Simulation summary

Formula & Symmetry & System & Theory & Remark & Surface energy [J/m2] \\
\hline
Cs₂TaBr₆(0001) surface & P3̄m1, #164 & t_film = 6.3 Å & r2SCAN+SOC & - & 0.05 \\
Al₂BAs₃(010) surface & Imm2, #44 & t_film = 11.4 Å & HSE12 & doubtful: it includes the strain energy of another functional's geometry & 1.08 \\
SrMg₂Ag(001) surface & Cmcm, #63 & t_film = 16.9 Å & DFT (PBEsol) & - & 0.80 \\
AgCu8 & R-3 & (0001) surface, 18.8 Å film & EAM (force field) & - & 1.30 \\
TiTaC₂(101̄0) surface & P3̄m1, #164 & t_film = 3.6 Å & SevenNet-l3i5 (machine-learned potential) & - & 2.56 \\
Co₅Pt₄Ni₄(101) surface & I4/m, #87 & t_film = 10.2 Å & r2SCAN meta-GGA & - & 2.41 \\
Zr₅In(100) surface & Cmmm, #65 & t_film = 8.8 Å & r2SCAN+D3(BJ) & - & 1.89 \\
Cs₂TlAs(010) surface & Amm2, #38 & t_film = 5.6 Å & r2SCAN meta-GGA & - & 0.18 \\
Cu₂CdGeS₃Se(010) surface & Cm, #8 & t_film = 7.8 Å & HSE06 hybrid DFT & - & 0.47 \\
YNi4As2 & P42/mnm & (001) surface, 5.6 Å film & DFT (PBEsol) & - & 1.79 \\
ZnAl₃(010) surface & C2/m, #12 & t_film = 5.6 Å & vdW-DF3-opt1 & doubtful: it includes the strain energy of another functional's geometry & 1.00 \\
RbTlAu₂I₄(010) surface & I222, #23 & t_film = 12.8 Å & SCAN+rVV10 & doubtful: it includes the strain energy of another functional's geometry & 0.16 \\